{"compound": "rhodium(III) sulfide", "space_group": "Pbcn", "method": "DFT (r2SCAN)", "high-frequency dielectric constant": 20.5, "ionic contribution to the dielectric constant": 1.39, "real part of the refractive index": 4.53, "refractive index anisotropy (Δn)": 0.213, "reflectivity below the band gap": 0.408, "α_el [Å³ per formula unit]": 16.3}
{"compound": "barium pyrovanadate", "space_group": "P-1", "method": "DFT (r2SCAN)", "rms atomic displacement of barium per Cartesian direction at 298 K [Å]": 0.106, "rms atomic displacement of vanadium per Cartesian direction at 298 K [Å]": 0.092, "rms atomic displacement of oxygen per Cartesian direction at 298 K [Å]": 0.121}
{"compound": "ZnInGaTeSe3", "space_group": "P1", "method": "hybrid DFT (HSE06)", "high-frequency dielectric constant": 6.90, "real part of the refractive index": 2.63, "refractive index anisotropy (Δn)": 0.035, "reflectivity below the band gap": 0.201, "α_el [Å³ per formula unit]": 30.0}
{"compound": "potassium cuprate(III)", "space_group": "Cmcm", "system": "p-type carriers", "method": "HSE06 + SOC", "maximum S²σ/τ at 300 K [×10¹⁰ W/(m K² s)]": 20, "maximum S²σ/τ at 600 K [×10¹⁰ W/(m K² s)]": 35, "maximum S²σ/τ at 900 K [×10¹⁰ W/(m K² s)]": 41}